When RuPtPdNi (No. 47) (lattice fixed to that of FePtPdNi) is calculated with GGA-PBEsol, the average DOS within approximately ±0.2 eV of the Fermi level is 1.502 states/eV per atom, the average Fermi velocity is 2.992 10⁵ m/s and the largest on-site spin moment is 0.000 Bohr magnetons.

When Ti$_3$AuC (No. 221) is calculated with rSCAN, the average DOS within approximately ±0.2 eV of the Fermi level is 0.437 states/eV per atom, the Hill shear modulus is 122.0 GPa, the Hill-averaged Young's modulus is 299.8 GPa, the elastic tensor component C$_{11}$ is 390.0 GPa, the elastic tensor component C$_{12}$ is 81.28 GPa and the elastic tensor component C$_{44}$ is 104.2 GPa.

We ran r²SCAN on Lu$_2$FeCoC$_2$ (No. 47) (remark: doubtful: the average over energy may be far from the value at the Fermi level itself, and can even change the other way) and found that its average DOS within approximately ±0.2 eV of the Fermi level is 0.342 states/eV per atom.

When NbMoN$_2$ (No. 164) (+2% equibiaxial strain in (0001), other strain components zero) is calculated with GGA-PBE, the average DOS within approximately ±0.2 eV of the Fermi level is 0.422 states/eV per atom and the average Fermi velocity is 5.586 10⁵ m/s.

When TiSe2 (P42/nmc) (on the lattice of ZrSe2) is calculated with GGA-PBEsol (remark: doubtful), the average DOS within approximately ±0.2 eV of the Fermi level is 0.310 states/eV per atom.

We ran GGA-PBE on MnCo$_2$Pd (No. 99) and found that its average DOS within approximately ±0.2 eV of the Fermi level is 0.732 states/eV per atom, its average Fermi velocity is 3.046 10⁵ m/s, its spin polarisation near the Fermi level is -51.36 % and its largest on-site spin moment is 3.499 Bohr magnetons.

We ran GGA-PBEsol on tetragonal Sr2RuSnO6 (I4/m, #87) (+1% uniaxial strain along [001]) and found that its average DOS within approximately ±0.2 eV of the Fermi level is 0.504 states/eV per atom, its spin polarisation near the Fermi level is -99.67 %, its largest on-site spin moment is 1.056 Bohr magnetons, its strain energy per atom is 0.990 meV/atom and its uniaxial stress (+ tensile, − compressive) is 2.291 GPa.

We ran GGA-PBEsol on ordered CuS$_{0.5}$Te$_{0.5}$ (No. 156) and found that its average DOS within approximately ±0.2 eV of the Fermi level is 0.693 states/eV per atom.

We ran PBE+rVV10L on AgCoO4 (Amm2) and found that its average DOS within approximately ±0.2 eV of the Fermi level is 0.663 states/eV per atom.

We ran r2SCAN+rVV10+SOC on NbWS$_3$Se (No. 156) (uniaxially strained by +2% along [11-20]) and found that its average DOS within approximately ±0.2 eV of the Fermi level is 0.449 states/eV per atom.

When AlB2-type zirconium boride is calculated with optB88-vdW, the average DOS within approximately ±0.2 eV of the Fermi level is 0.100 states/eV per atom.

When germanium monohydride (No. 131) is calculated with TPSS, the average DOS within approximately ±0.2 eV of the Fermi level is 0.286 states/eV per atom and the average Fermi velocity is 11.18 10⁵ m/s.

When tungsten triselenide (No. 129) is calculated with GGA-PBE (remark: doubtful), the average DOS within approximately ±0.2 eV of the Fermi level is 0.308 states/eV per atom.

We ran GGA-PBE on delafossite CuScO2 (R-3m) (at 6 GPa) and found that its average DOS within approximately ±0.2 eV of the Fermi level is 1.061 states/eV per atom and its average Fermi velocity is 1.644 10⁵ m/s.

We ran SCAN on ordered Hf$_{0.25}$Zr$_{0.5}$Ti$_{0.25}$Si (No. 25) and found that its average DOS within approximately ±0.2 eV of the Fermi level is 0.389 states/eV per atom.

We ran GGA-PBE on CrN (P-6m2) and found that its average DOS within approximately ±0.2 eV of the Fermi level is 0.712 states/eV per atom and its average Fermi velocity is 3.286 10⁵ m/s.